Calculated properties

We ran BEEF-vdW on Pt7SnSb2 (I4/mmm) and found that its mean density of states in a window of roughly ±0.2 eV centred on EF is 0.254 states/eV per atom.

When a (101)-oriented surface of Rh3Si (#140) (10.8 Å film) is calculated with DFT (PBEsol), the mean density of states in a window of roughly ±0.2 eV centred on EF is 0.948 states/eV per atom.

When BaSnBi2 (#63) is calculated with vdW-DF3-opt2 (remark: doubtful), the mean density of states in a window of roughly ±0.2 eV centred on EF is 0.426 states/eV per atom.

When TiIrGe (#187) is calculated with optB88-vdW, the mean density of states in a window of roughly ±0.2 eV centred on EF is 0.675 states/eV per atom and the mean magnitude of the group velocity on the Fermi surface is 4.184 10⁵ m/s.

When HfTi2MoN4 (#164) is calculated with optB88-vdW, the mean density of states in a window of roughly ±0.2 eV centred on EF is 0.455 states/eV per atom.

When Hf4RuZn3 (P4/mmm) is calculated with hybrid DFT (HSE06), the mean density of states in a window of roughly ±0.2 eV centred on EF is 0.205 states/eV per atom.

When a two-dimensional crystal of NbW2S3Te3 (#8) (2 layers) is calculated with hybrid DFT (HSE06), the mean density of states in a window of roughly ±0.2 eV centred on EF is 0.292 states/eV per atom.

When RhAg2Zn5 (#139) is calculated with DFT (LDA), the mean density of states in a window of roughly ±0.2 eV centred on EF is 0.298 states/eV per atom.

When a (100)-oriented surface of VTaC2 (#12) (19.4 Å film) is calculated with TM, the mean density of states in a window of roughly ±0.2 eV centred on EF is 0.414 states/eV per atom.

When a (100)-oriented surface of TaGeSb (#129) (9.3 Å film) is calculated with DFT (LDA), the mean density of states in a window of roughly ±0.2 eV centred on EF is 0.613 states/eV per atom.

When Ti4N3 (#139) is calculated with DFT (PBEsol), the mean density of states in a window of roughly ±0.2 eV centred on EF is 0.531 states/eV per atom.

When a (110)-oriented surface of B19 WIr (3.5 Å film) is calculated with vdW-DF-C09, the mean density of states in a window of roughly ±0.2 eV centred on EF is 0.862 states/eV per atom.

When a (11-20)-oriented surface of Zr4AsN2S (#187) (5.1 Å film) is calculated with DFT (PBEsol), the mean density of states in a window of roughly ±0.2 eV centred on EF is 0.404 states/eV per atom.

We ran HSE12s on a (10-10)-oriented surface of Ti2Al (#194) (3.9 Å film) and found that its mean density of states in a window of roughly ±0.2 eV centred on EF is 1.202 states/eV per atom.

We ran SOGGA on the (010) surface of UFeSi (Pnma) (5.8 Å film) and found that its mean density of states in a window of roughly ±0.2 eV centred on EF is 1.809 states/eV per atom.

We ran hybrid DFT (HSE06) on a (001)-oriented surface of Rh5Pt2 (#139) (13.4 Å film) and found that its mean density of states in a window of roughly ±0.2 eV centred on EF is 0.870 states/eV per atom.